Task: estimate the r2SCAN meta-GGA result for LiAgIn2Te4 (P-42c).
Answer: D_calc 5.27 g/cm³ and cohesive energy (E_coh) 2.86 eV per atom

Q: What does r2SCAN meta-GGA give for B4 Os2 Pa1 Ru2 (P42, no. 77)?
A: The D_calc is 12.75 g/cm³, the energy above the convex hull of competing phases is 38 meV atom⁻¹, the cohesive energy (E_coh) is 7.12 eV per atom and the electronic density of states at the Fermi level N(E_F) is 0.39 per eV per atom.

Q: What does GGA-PBE give for Mg2 N3 Nb1 (C2/c, no. 15)?
A: The D_calc is 4.83 g/cm³, the energy above the convex hull of competing phases is 43 meV atom⁻¹ and the cohesive energy (E_coh) is 5.28 eV per atom.

Q: What does r²SCAN+rVV10 give for C2 Cl1 P1 Ta4 (P-3m1, no. 164)?
A: The D_calc is 11.74 g/cm³, the cohesive energy (E_coh) is 7.60 eV per atom and the electronic density of states at the Fermi level N(E_F) is 0.361 per eV per atom.

Q: What does r²SCAN+rVV10 give for Bi1 Co1 O3 (R-3, no. 148)?
A: The D_calc is 7.61 g/cm³, the energy above the convex hull of competing phases is 85 meV atom⁻¹ and the cohesive energy (E_coh) is 4.50 eV per atom.

Q: What does PBE0 give for Ca4 F30 Ta2 Zr3 (C2/m, no. 12)?
A: The D_calc is 2.92 g/cm³.

Task: estimate the r²SCAN+rVV10 result for F6 Pb1 Sr1 (R-3, no. 148).
Answer: D_calc 5.04 g/cm³, energy above the convex hull of competing phases 48 meV atom⁻¹ and cohesive energy (E_coh) 4.22 eV per atom

Q: What does r²SCAN+rVV10 give for Ba2 Cu1 O10 Ta3 (P4/mmm, no. 123)?
A: The D_calc is 6.87 g/cm³, the energy above the convex hull of competing phases is 94 meV atom⁻¹ and the cohesive energy (E_coh) is 6.87 eV per atom.